Computed values

compound & system & method & remark & result \\
\hline
molecule of N$_{2}$ occupying an interstice in an amorphous oxide of In and Ga in the atomic ratio 3:1 & vs. gas-phase N$_{2}$, Fermi level set to the CB edge, site by a void, relaxed structure for q = 0: N$_{2}$ molecule, r(N–In) = 2.41 Å at one end, no N–metal bond at the other & r2SCAN & a learned potential made the glass; not checked against measurements; without dispersion; one site in one model & energy required to form the defect in charge state 0 1.49 eV \\
P21/c monoclinic phase of ZrO$_{2}$ with Ni dopants at 3.12% of cation sites and charge-neutralizing O vacancies at 1.56% of sites & fully relaxed, single Zr$_{31}$NiO$_{63}$ SQS & HSE06 on r²SCAN+rVV10 geometries & not checked against measurements & calculated bandgap (counting any defect levels) 4.52 eV \\